Calculated properties

LDA (VWN) gives hexagonal TiCo₆SiGe₅ (P6mm) (under an applied pressure of 15 GPa) a magnetization M of 0.0 μ_B/atom. PBEsol gives orthorhombic Al₄SbAs₃ (Amm2) a density ρ of 3.856 g/cm³, a mean NN distance of 2.487 Å, a lattice constant a of 4.103 Å, a unit-cell parameter b of 8.214 Å, a lattice parameter c of 11.61 Å and an average Sb-site bond length (4 nearest neighbors) of 2.603 Å. vdW-DF-cx predicts that rhombohedral Cr₃TiO₆ (R3) (remark: doubtful: it includes the strain energy of another functional's geometry) has an E_f of -2.4 eV per atom. PBE gives orthorhombic CoMo₃BC₂ (Cmcm) a magnetization M of 0.0 μ_B/atom. PW91 predicts that tetragonal GeInSbSe₄ (I4̄m2) (in the unit cell of GeBiSbSe₄) (remark: doubtful) has a DOS within ~0.2 eV of EF of 0.265 states/eV per atom. PBE gives ScB3O6 (C2) an E_f of -2.7 eV per atom. PBE predicts that rhombohedral Tl₃AsSe₃ (thallium arsenic selenide) (R3m) (+2% biaxial (101̄0) strain at constant perpendicular cell length) has an electron effective mass m* of 0.42 m_e. r²SCAN predicts that hexagonal NbTaP₂ (P6̄) has a DOS within ~0.4 eV of EF of 0.356 states/eV per atom. PBE predicts that tetragonal InMn₂NaTe₄ (I4̄2m) has an electron effective mass m* of 0.93 m_e. PBE predicts that a two-dimensional structure of GeSSe (biaxial strain ε∥ = +1.6%) has a computed energy band gap of 0.2 eV. LDA predicts that NbZrCN (P4/mmm) (-1.5% uniaxial strain along [100]) has a cell volume per atom of 11 Å³/atom. PBE gives TaSi2CGe2 (P3m1) a DOS within ~0.2 eV of EF of 0.353 states/eV per atom. PBE predicts that tetragonal PtCoRuSi₆ (I4mm) has an E_f of -0.4 eV per atom. LDA gives rhombohedral AlIn₂YO₆ (R3) (remark: doubtful: it includes the strain energy of another functional's geometry) an E_f of -2.8 eV per atom. PBEsol gives LiAsO3 (R-3c) (remark: without LO-TO splitting) a top zone-centre optical mode of 881 1/cm. PBEsol predicts that Ga4PbSi (R3m) (+1% uniaxial strain along [0001]) has a lattice constant a of 3.882 Å, a lattice parameter c of 28.73 Å, a density ρ of 6.832 g/cm³, a mean NN distance of 2.682 Å, a shortest center-to-vertex distance in the Si coordination polyhedron of 2.566 Å and a largest Si–ligand distance in the first coordination shell of 2.688 Å.